First-principles data

SiO2 in P42/mnm, rutile-type structure, in tension along [001], other stresses relaxed / DFT-r2SCAN / volume strain εV in tension at ε = 15%: 6.9 %
AlP in F-43m, in shear on (111) along [1-10], other stresses relaxed / DFT-r2SCAN / shear-induced dilatation at 1.4% shear strain: 0.0 % / shear-induced dilatation at 3.5% shear strain: 0.0 % / shear-induced dilatation at 7% shear strain: -0.2 % / shear-induced dilatation at 10.5% shear strain: -0.4 % / shear-induced dilatation at 14% shear strain: -0.7 % / shear-induced dilatation at 17.5% shear strain: -1.1 %